DFT results

Cs4Bi3O2F15 (210) surface (Pmm2, no. 25) | r²SCAN (remark: perhaps lowered by a distortion) | surface energy 0.06 J/m²
Cu3ZnTe4 (P3m1), (01-15) surface | r²SCAN+rVV10 | surface energy 0.44 J/m²
Fe4Co3Ni (Im-3m), (100) surface | r²SCAN | surface energy 2.70 J/m²
magnesium indium nitride Mg3InN3 (P2/m, no. 10), (001) surface plane | r²SCAN | surface energy 0.73 J/m²
sodium osmium vanadium oxide Na2OsVO6 (C2/m, no. 12), (111) surface plane | r²SCAN (remark: perhaps lowered by a distortion) | surface energy 0.92 J/m²
Cs-Ba-Bi compound CsBaBi (F-43m, no. 216), (111) surface plane | r²SCAN+rVV10 (remark: may be polar) | surface energy 0.27 J/m²
Fe-Pd-Au compound FePd2Au (I4/mmm, no. 139), (112) surface plane | r²SCAN | surface energy 1.44 J/m²
cyclododecasulfur (S), (010) surface plane | r²SCAN+rVV10 | surface energy 0.14 J/m²
lithium oxide Li2O (P-3, no. 147), (01-11) surface plane | r²SCAN | surface energy 0.60 J/m²
MgIn2Sn2Sb2 (R-3m), (0001) surface | r²SCAN | surface energy 0.43 J/m²
Ti-W compound TiW (Fd-3m, no. 227), (210) surface plane | r²SCAN+rVV10 | surface energy 2.98 J/m²
HfMn3Co3Ni (R-3m), (02-21) surface | r²SCAN | surface energy 2.36 J/m²
copper cobalt selenide Cu9Co8Se16 (I-42m, no. 121), (100) surface plane | r²SCAN | surface energy 0.46 J/m²
Li3PO4 (112) surface (I-42m, no. 121) | r²SCAN | surface energy 0.96 J/m²
FeCo2B (Pnma), (121) surface | r²SCAN | surface energy 2.68 J/m²
cesium barium tin telluride Cs2BaSnTe4 (I-42m, no. 121), (101) surface plane | r²SCAN+rVV10 | surface energy 0.37 J/m²
NaSbF6 (100) surface (Ia-3, no. 206) | r²SCAN | surface energy 0.21 J/m²
calcium niobium oxide CaNbO3 (Pnma, no. 62), (001) surface plane | r²SCAN | surface energy 1.34 J/m²
K2Na2VMo3O12 (112) surface (P4mm, no. 99) | r²SCAN | surface energy 0.90 J/m²
Ti2BS (10-10) surface (P6_3/mmc, no. 194) | PBEsol | surface energy 1.91 J/m²
lanthanum cadmium bismuth oxide LaCdBiO (P4/nmm, no. 129), (101) surface plane | r²SCAN | surface energy 0.59 J/m²
cotunnite HfO2 (Pnma), (101) surface | r²SCAN | surface energy 1.42 J/m²
Ca2Fe3IrSi4 (P1), (012) surface | r²SCAN | surface energy 1.46 J/m²
B14Se5 (001) surface (Cmcm, no. 63) | r²SCAN+rVV10 | surface energy 0.87 J/m²